Calculated properties

* CuAl3P2Se2 in P-4m2: DFT-r2SCAN directionally averaged hole effective mass (harmonic mean) 0.669 mₑ, shear modulus (VRH average) 39.34 GPa, VRH-averaged elastic modulus E 101.6 GPa, elastic modulus C11 146.7 GPa, elastic modulus C12 36.29 GPa
* rhombohedral magnesium lanthanum titanium oxide (MgLa2TiO6) in R-3, no. 148: vdW-DF-cx directionally averaged hole effective mass (harmonic mean) 1.099 mₑ
* cubic hafnium(IV) nitride, +2.4% uniaxial strain along [111]: GLLB-SC directionally averaged hole effective mass (harmonic mean) 0.623 mₑ
* orthorhombic rubidium tin antimonide (Rb2SnSb2) in Ibam, no. 72: DFT-r2SCAN directionally averaged hole effective mass (harmonic mean) 0.996 mₑ, shear modulus (VRH average) 6.04 GPa, VRH-averaged elastic modulus E 16.01 GPa, νH 0.325, longitudinal wave speed cL in a polycrystal 2.405 km/s